DFT results

According to HSE, Ni5In3 [Cmmm, no. 65] ((010) in-plane biaxial strain of +0.8%) has an energy relative to the unstrained cell of 0.997 meV/atom and a mean in-plane stress, positive in tension of 1.142 GPa.
At the r²SCAN level, CuCdGe2As4 [I-4] (+2.4% biaxial strain in the (001) plane) shows an energy relative to the unstrained cell of 5.483 meV/atom and a mean in-plane stress, positive in tension of 1.562 GPa.
At the GGA-PBEsol level, In3Ag2Co2Sb3 [P3m1, no. 156] (uniaxial strain ε = -3.6% along [1-100]) (remark: doubtful) shows an energy relative to the unstrained cell of 4.663 meV/atom.
According to PET-OMAD-S (machine-learned potential), Zr5NbC5 [C2/m, no. 12] (uniaxial strain ε = +1.5% along [001]) has an energy relative to the unstrained cell of 2.547 meV/atom and a uniaxial stress, positive in tension of 4.037 GPa.
According to PET-OMat-S (machine-learned potential), MgSiO3 [Pbca] (+1.5% shear strain between [010] and [001]) has an energy relative to the unstrained cell of 0.515 meV/atom and a shear stress of 1.020 GPa.
According to MACE-MPA-0 (machine-learned potential), TiRhCu2 [I4/mmm, no. 139] (uniaxial strain ε = -3% along [100]) has an energy relative to the unstrained cell of 3.008 meV/atom and a uniaxial stress, positive in tension of -2.346 GPa.
At the EAM (force field) level, Co2NiCu2 [C2/m, no. 12] (uniaxial strain ε = -1% along [010]) shows an energy relative to the unstrained cell of 0.700 meV/atom and a uniaxial stress, positive in tension of -2.010 GPa.
At the DFT-LDA level, elemental phosphorus [R-3m, no. 166] (uniaxial strain ε = +1.2% along [0001]) shows an energy relative to the unstrained cell of 0.237 meV/atom and a uniaxial stress, positive in tension of 0.284 GPa.
At the PET-MAD-S 1.6 (machine-learned potential) level, WCr10 [C2/m, no. 12] ((010) in-plane biaxial strain of +0.5%) shows an energy relative to the unstrained cell of 0.779 meV/atom and a mean in-plane stress, positive in tension of 2.131 GPa.
At the MACE-MPA-0 (machine-learned potential) level, ordered In0.2Al0.8As0.8Sb0.2 [I-4m2, no. 119] ((001) in-plane biaxial strain of +2.4%) shows an energy relative to the unstrained cell of 6.377 meV/atom and a mean in-plane stress, positive in tension of 1.612 GPa.
According to r²SCAN, Hf5Zn3 [P4/mmm, no. 123] (biaxially strained by -3% in the (001) plane, cell otherwise fixed) (remark: doubtful) has an energy relative to the unstrained cell of 31.16 meV/atom.
At the GGA-PBEsol level, ScInS2 [P63/mmc, no. 194] ((10-10) in-plane biaxial strain of +0.5%) shows an energy relative to the unstrained cell of 0.281 meV/atom and a mean in-plane stress, positive in tension of 0.590 GPa.
According to SevenNet-l3i5 (machine-learned potential), Sc3RuCoGa4 [P-6, no. 174] ((0001) in-plane biaxial strain of -1.6%) has an energy relative to the unstrained cell of 4.059 meV/atom and a mean in-plane stress, positive in tension of -2.371 GPa.
At the rVV10 level, In4PbGe3Te4 [Pm] (+2.25% biaxial strain in the (001) plane, other dimensions held) shows an energy relative to the unstrained cell of 7.983 meV/atom and a mean in-plane stress, positive in tension of 1.563 GPa.
At the PET-OMat-S (machine-learned potential) level, tetragonal rutile tin(IV) oxide (sheared by +0.75% between the [110] and [001] axes) shows an energy relative to the unstrained cell of 0.200 meV/atom and a shear stress of 0.658 GPa.
According to GGA-PBEsol, ε-cobalt metal [P4132, no. 213] (biaxially strained by -3.6% in the (001) plane, cell otherwise fixed) (remark: doubtful) has an energy relative to the unstrained cell of 52.00 meV/atom.
At the r²SCAN level, AgCd2AlSe4 [Cm] (+3% uniaxial strain along [100]) shows an energy relative to the unstrained cell of 3.146 meV/atom and a uniaxial stress, positive in tension of 1.336 GPa.
At the rigid-ion Morse (force field) level, tetragonal calcium titanium trioxide [I4/mcm, no. 140] (uniaxially strained by +2.4% along [100], zero transverse strain) shows an energy relative to the unstrained cell of 5.867 meV/atom and a uniaxial stress, positive in tension of 6.783 GPa.
According to SevenNet-l3i5 (machine-learned potential), TiMnCrO6 [P312, no. 149] (sheared by +1.2% between the [0001] and [1-100] axes) (remark: not the ground state; doubtful: the cells may differ in a second way, such as a distortion that only some of them made, so their differences needn't come from the stated change) has an energy relative to the unstrained cell of 0.061 meV/atom and a shear stress of 0.663 GPa.
At the r²SCAN level, Cs2AuBi [Cmcm, no. 63] ((001) in-plane biaxial strain of -1.5%) shows an energy relative to the unstrained cell of 1.873 meV/atom and a mean in-plane stress, positive in tension of -0.429 GPa.
At the PET-OMAD-S (machine-learned potential) level, Zr3Pt2NiGe3 [P3m1, no. 156] ((11-20) in-plane biaxial strain of -1%) shows an energy relative to the unstrained cell of 2.866 meV/atom and a mean in-plane stress, positive in tension of -2.535 GPa.
At the GGA-PBEsol level, chalcopyrite silver gallium ditelluride (uniaxial strain ε = -1% along [110]) shows an energy relative to the unstrained cell of 0.508 meV/atom and a uniaxial stress, positive in tension of -0.522 GPa.
According to MACE-MPA-0 (machine-learned potential), RhSn2 [I4/mcm, no. 140] ((001) in-plane biaxial strain of +1%) has an energy relative to the unstrained cell of 2.887 meV/atom and a mean in-plane stress, positive in tension of 2.260 GPa.
At the r²SCAN level, ordered In0.5Ga2.5BP4 [R3m, no. 160] (uniaxial strain ε = +1.6% along [0001]) shows an energy relative to the unstrained cell of 2.994 meV/atom and a uniaxial stress, positive in tension of 3.272 GPa.